DFT results

rhombohedral HoKS2 in R-3m, (11-20) surface, film thickness 8.0 Å
functional: DFT-HSE06
remark: not the ground state; doubtful
calculated energy gap: 3.36 eV

orthorhombic Al5Ni3Ru2 in Cmmm
functional: HISS
average DOS within approximately ±0.2 eV of the Fermi level: 0.305 states/eV per atom

Sn4CaSe6, slab model of the (100) surface, film thickness ~9 Å, plane indexed on the ordered lattice
functional: DFT-r2SCAN
E_vac − E_F: 4.89 eV

hexagonal SnCoMg2 in P63/mmc, (11-20) surface, film thickness 8.8 Å
functional: N12
E_vac − E_F: 3.88 eV

Mg2Pt6B in P4/mmm, neutral Pt vacancy (14-fold site), 36-atom cell, from the pure elements
functional: SevenNet-0 (machine-learned potential)
defect formation energy: 0.57 eV

rhombohedral BiAg2LiCl6 in R3, neutral Li on the Ag site (LiAg) (site 1 of 2), 30 atoms/cell
functional: DFT-PBEsol
mean outward relaxation of the nearest neighbours around the defect: -0.104 Å
max. displacement of host atoms: 0.142 Å

tetragonal MoW2Ge2Si4 in I4mm, neutral W on the Ge site (WGe) (next to 4 Mo, 5 Si and 1 W), 36-site supercell, all Δμ = 0 relative to the elemental phases
functional: PET-OMAD-S (machine-learned potential)
defect formation energy: 2.36 eV

In2GaAlPAs3 in Fmm2
functional: DFT-HSE06
remark: doubtful: it includes the strain energy of another functional's geometry
enthalpy of mixing ΔH_mix from the Pmm2 end members In3AlPAs3 and Ga3AlPAs3: 7.514 meV/atom